Simulation summary

According to LAK on r²SCAN geometries, an O atom (bonded to 2 In and 1 Zn at 1.85 to 2.09 Å) in a-InGaZnO<sub>4</sub> (quenched sample no. 7, free of defects) (remark: such values missed their lab check; a learned potential made the glass) has a quadrupole coupling C_Q of ¹⁷O of 3.33 MHz.